Relaxed structures from a DFT study of perovskite BaTiO3 with 1 Al for Ti and 1 Nb for Ti in 8 formula units; lowest arrangement found, stress-free

They can include metastable forms, forms that only their symmetry keeps from distorting, and reference structures, such as a clean host or a free molecule. Many lattices were held, and may come from another functional. Learned potentials proposed many of the starting structures, and made any amorphous part.

A crystal, started in the perovskite structure (1 Al, 8 Ba, 1 Nb, 24 O and 6 Ti atoms), loosely relaxed in PBEsol with the lattice free:
40
Lattice="7.9751 0.0001 0.0033 0.0001 7.9506 0.0035 0.0033 0.0035 7.9696" pbc="T T T"
O 2.011 1.977 0.008
O 5.999 2.011 0.049
O 2.001 5.955 0.012
O 5.989 5.983 0.047
Ti 5.898 1.937 1.912
Ti 5.928 5.912 1.944
O 6.008 0.033 2.016
O 0.063 1.989 2.009
Ti 1.911 2.039 1.975
O 4.039 1.989 2.01
O 2.019 3.93 1.993
O 6.008 4.012 2.019
O 0.033 5.966 2
Ti 1.937 6.02 1.986
O 4.035 5.964 2.001
O 2.019 7.936 1.994
O 2.014 1.979 3.991
O 6.001 2.013 4.046
Ba 3.976 4.019 3.966
Ba 7.965 4.027 3.975
O 2.002 5.957 3.982
O 5.99 5.984 4.017
Ba 3.977 7.896 3.968
Ba 7.962 7.898 3.976
Ti 5.965 1.936 5.897
Ti 5.976 5.904 5.926
O 5.984 0.062 6.001
O 0.01 2.003 5.994
Nb 1.984 1.989 5.966
O 3.998 2.003 5.994
O 1.998 3.984 5.98
O 5.984 4.006 6.003
Al 1.99 5.964 5.973
O 4.001 5.975 5.986
O 7.974 5.976 5.988
O 1.998 7.948 5.981
Ba 3.977 4.02 7.96
Ba 7.96 4.028 7.961
Ba 3.978 7.898 7.96
Ba 7.957 7.904 7.963

A crystal, started in the perovskite structure (AlBa8NbTi6O24), relaxed in PBEsol with the lattice free:
{"group": "Cm", "cell": {"a": 11.264, "b": 11.258, "c": 7.977, "beta": 90.09}, "sites": [["Al", "2a", 0.2503, 0.5, 0.7497], ["Ba", "2a", 0.4993, 0, 0.5085], ["Ba", "2a", 0.4995, 0.5, 0.5082], ["Ba", "2a", 0.4996, 0.5, 0.9958], ["Ba", "2a", 0.4996, 0, 0.9953], ["Ba", "4b", 0.2491, 0.2495, 0.5082], ["Ba", "4b", 0.2493, 0.2497, 0.9955], ["Nb", "2a", 0.2497, 0.5, 0.2495], ["O", "2a", 0.2512, 0.5, 0.4987], ["O", "2a", 0.2512, 0.5, 0.9984], ["O", "2a", 0.2536, 0, 0.4933], ["O", "2a", 0.2537, 0, 0.993], ["O", "4b", 0.0023, 0.2488, 0.4916], ["O", "4b", 0.0023, 0.2487, 0.9952], ["O", "4b", 0.1262, 0.3745, 0.7482], ["O", "4b", 0.1275, 0.3742, 0.2477], ["O", "4b", 0.1289, 0.1229, 0.7467], ["O", "4b", 0.1299, 0.1233, 0.2461], ["O", "4b", 0.3769, 0.3748, 0.7482], ["O", "4b", 0.3777, 0.3755, 0.2477], ["O", "4b", 0.3779, 0.1262, 0.7467], ["O", "4b", 0.3807, 0.1275, 0.2462], ["Ti", "2a", 0.2411, 0, 0.2577], ["Ti", "2a", 0.2453, 0, 0.7579], ["Ti", "4b", 0.4952, 0.2461, 0.2583], ["Ti", "4b", 0.4975, 0.2474, 0.7593]]}

A crystal, started in the perovskite structure (AlBa8NbTi6O24), relaxed in r2SCAN+rVV10 with the lattice free:
{"group": "Cm", "cell": {"a": 11.3, "b": 11.292, "c": 8.007, "beta": 90.11}, "sites": [["Al", "2a", 0.2501, 0.5, 0.7501], ["Ba", "2a", 0.4994, 0.5, 0.5081], ["Ba", "2a", 0.4995, 0.5, 0.9958], ["Ba", "2a", 0.4996, 0, 0.5083], ["Ba", "2a", 0.4998, 0, 0.9954], ["Ba", "4b", 0.2492, 0.2497, 0.508], ["Ba", "4b", 0.2494, 0.2498, 0.9956], ["Nb", "2a", 0.2496, 0.5, 0.2496], ["O", "2a", 0.2512, 0.5, 0.4985], ["O", "2a", 0.2512, 0.5, 0.9985], ["O", "2a", 0.2535, 0, 0.4925], ["O", "2a", 0.2536, 0, 0.9923], ["O", "4b", 0.0022, 0.2488, 0.4908], ["O", "4b", 0.0022, 0.2488, 0.9944], ["O", "4b", 0.1266, 0.3748, 0.7483], ["O", "4b", 0.1276, 0.3744, 0.2478], ["O", "4b", 0.1292, 0.1226, 0.7468], ["O", "4b", 0.13, 0.123, 0.2462], ["O", "4b", 0.3767, 0.3751, 0.7483], ["O", "4b", 0.3776, 0.3755, 0.2478], ["O", "4b", 0.3783, 0.1265, 0.7468], ["O", "4b", 0.381, 0.1279, 0.2463], ["Ti", "2a", 0.2407, 0, 0.2583], ["Ti", "2a", 0.2447, 0, 0.7585], ["Ti", "4b", 0.495, 0.246, 0.2589], ["Ti", "4b", 0.4972, 0.2472, 0.7599]]}

A crystal, started in the perovskite structure (AlBa8NbTi6O24), relaxed in LDA with the lattice free:
{"group": "Cm", "cell": {"a": 11.167, "b": 11.164, "c": 7.885, "beta": 90.03}, "sites": [["Al", "2a", 0.2505, 0.5, 0.7494], ["Ba", "2a", 0.0002, 0, 0.5071], ["Ba", "2a", 0.0004, 0, 0.995], ["Ba", "2a", 0.4993, 0, 0.5073], ["Ba", "2a", 0.4995, 0, 0.9947], ["Ba", "4b", 0.2496, 0.2493, 0.5071], ["Ba", "4b", 0.2498, 0.2494, 0.9949], ["Nb", "2a", 0.2502, 0.5, 0.2494], ["O", "2a", 0.251, 0.5, 0.5002], ["O", "2a", 0.2511, 0.5, 0.9975], ["O", "2a", 0.2532, 0, 0.4956], ["O", "2a", 0.2532, 0, 0.9953], ["O", "4b", 0.002, 0.2489, 0.9975], ["O", "4b", 0.002, 0.2489, 0.4939], ["O", "4b", 0.1258, 0.3744, 0.7486], ["O", "4b", 0.127, 0.374, 0.2483], ["O", "4b", 0.128, 0.1234, 0.7475], ["O", "4b", 0.1292, 0.1237, 0.2471], ["O", "4b", 0.3767, 0.3747, 0.7486], ["O", "4b", 0.377, 0.1256, 0.7475], ["O", "4b", 0.3776, 0.3753, 0.2482], ["O", "4b", 0.3798, 0.127, 0.2472], ["Ti", "2a", 0.2425, 0, 0.255], ["Ti", "2a", 0.2473, 0, 0.7551], ["Ti", "4b", 0.4962, 0.2464, 0.2554], ["Ti", "4b", 0.4987, 0.2484, 0.756]]}
